Simulation summary

Within vdW-DF-cx, Sn$_{2}$As$_{2}$Te$_{5}$ (No. 164) is found to have an E$_{exf}$ of 28.5 meV/Å², an ionisation energy of a free-standing layer of 4.606 eV, an isolated-layer net areal moment density m/A of 0 μB per nm², a calculated monolayer E$_{g}$,dir − E$_{g}$ of 0.04 eV and a calculated bandgap difference ΔE$_{g}$ (isolated layer minus bulk crystal) of 0.27 eV. Within r2SCAN meta-GGA, Ba$_{8}$CdSn$_{7}$O$_{16}$ (No. 8) is found to have an electronic contribution to the dielectric constant from r2SCAN of 5.35.